Computed values

With LAK on r2SCAN geometries, we obtain for an In atom (neighbours O at 2.14, 2.17, 2.19, 2.24, 2.25 and 2.36 Å; nearest metal In at 3.13 Å; 2.77 Å from the defect) at interstitial H (charge +1; as a hydroxyl; nearest metals Zn at 2.3 Å, Zn at 2.4 Å, In at 2.4 Å, Zn at 2.4 Å and In at 2.8 Å) in amorphous In-Zn oxide (In:Zn = 1:2) (remark: such values missed their lab check, which had only other elements; a learned potential made the glass; the sign means little, as η is near 1) a C_Q (e²qQ/h) of ¹¹⁵In of 156 MHz and an electric field gradient asymmetry parameter of 0.94.

With HSE, we obtain for an interstitial H atom near the interface of Al0.25Ga0.75N strained in-plane to GaN(0001) (GaN side of interface 1 ((0001) Ga face, adjoining Al0.25Ga0.75N), distance 5.3 Å, bonded neighbors 1 N for charge +1 and 3 Ga for charge -1) (remark: one site in one model) a total spin magnetisation in charge state -1 of 0.00 Bohr magnetons, a closest-neighbor bond length of the H atom, to Ga, charge state -1 of 1.83 Å and a Q(H) from IAO analysis, charge state -1 of -0.25 e.

Calculations on the aqueous cleavage of the Si-N bond of Si(NH2)3-NHSiH3 (a cluster model of silicon nitride) by H2F3⁻ (3 further explicit waters, etchant at 1 mol/L, associative path) with ωB97M-V/SMD//B3LYP-D4 (remark: this method missed its lab check) yield a free energy of the product complex with respect to the isolated reactants at 25 °C of -74.4 kJ/mol.

Calculations on the Si recoil in CSi (P63mc, hexagonal) (4H polytype, single trajectory of a 24.8 eV PKA on one of the inequivalent sites, coordinated by 4 C, 192-atom supercell at 0 K, recoil direction about 3° from [10-10] and 17° from the direction to a bonded neighbor, impact parameter 0.5 Å with the C atom 1.8 Å ahead) with r2SCAN molecular dynamics yield a residual C vacancy count of 0.00, a residual Si vacancy count of 0.00, a final N_int + N_off-site + N_antisite of 1, a number of same-species replacements of 1 and a final PKA displacement of 0.2 Å.

Calculations on Ru-site P at the energy barrier top for 1/3[-12-10] shear on (10-10) in Ru (P63/mmc, hexagonal) with r²SCAN yield a Bader charge on P at the site closest to the fault plane of -0.34 e, a d_min(P–X) at the site nearest the fault plane, X = any neighboring atom of 2.498 Å, a Bader charge on P in the bulk-like region far from the fault of -0.38 e, a shortest bond length of P in the bulk-like region away from the fault of 2.629 Å and a relaxation volume far from the fault of -1.3 Å3.

Calculations on Ta(NtBu)(NEt2)3 adsorbed on Si(111), with one H on each top Si atom (associative (non-dissociative) adsorption at 0.65 nm⁻²) with RPBE-D3//r2SCAN+rVV10 (remark: not checked against measurements) yield a binding energy to the surface (negative if bound) of -0.73 eV.

Calculations on sigma-9 (221)[1-10] symmetric tilt grain boundary in bcc Mo containing Zr (solute coverage of one atom per 0.89 nm²) with r²SCAN (remark: this method missed its lab check) yield a minimum segregation energy over all sites, relative to a substitutional site in bulk Mo (negative if bound) of -1.49 eV.

With r2SCAN+rVV10//rev-vdW-DF2, we obtain for N(CH3)3(a) → CH3N(CH2)CH3(a) + H(a) on the Pt(111) facet (remark: the same calculation in rev-vdW-DF2 missed its lab check) an ETS − EIS, with the adsorbed reactant as initial state of 0.88 eV and an apparent activation energy relative to the gas-phase reactant of -0.83 eV.

With ωB97M-V/SMD//B3LYP-D4, we obtain for aqueous-phase Si–H bond breaking induced by OH⁻ in the SiH2(GeH3)–H cluster representing SiGe (3 additional explicit water molecules, 1 M etchant, associative mechanism) (remark: this method missed its lab check; the change with temperature is unreliable) a Gibbs free energy barrier at 80 °C (largest rise from the reactants or any preceding minimum) of 77.7 kJ/mol and a log10(k_Eyring/s⁻¹) per bond at 80 °C with 1 mol/L etchant of 1.4.

Calculations on an O atom (bonded to 1 In, 1 Ga and 1 Zn; 2.81 Å from the defect) at an O vacancy (charge 0; the missing O was bonded to 1 In, 1 Ga and 2 Zn; nearest metals Zn at 1.8 Å, Ga at 2.1 Å, In at 2.5 Å, Zn at 2.6 Å and Zn at 2.9 Å) in amorphous In-Ga-Zn oxide (In:Ga:Zn = 1:1:2) with r²SCAN (remark: not checked against measurements; a learned potential made the glass; with the core hole its sign may differ) yield an O 1s XPS binding energy shift (initial-state approximation) referenced to the mean of all O sites in the defect-free film of -0.50 eV and a ΔEB(O 1s, initial state) with respect to the same site in the defect-free cell of 0.07 eV.

With harmonic transition-state theory on RPBE//rev-vdW-DF2, we obtain for the dissociation step MoO2(NH3)Cl(ad) → MoO2Cl(ad) + NH3(ad) on β-Mo2N(001) with mixed Mo/N termination (remark: the program warned about an electronic state; DFT didn't follow the whole path) a 300 °C reverse rate constant per site at unit coverages, log10(k/s⁻¹) of 9.8.

With ωB97M-V/SMD//B3LYP-D4, we obtain for the aqueous cleavage of the Si-O bond of Si(OH)3-OH by acetic acid (extra explicit waters: 3, etchant: 1 M, mechanism: associative, path: alternative to the lowest found) (remark: this method missed its lab check) a Gibbs free energy barrier at 25 °C (largest rise from the reactants or any preceding minimum) of 72.0 kJ/mol.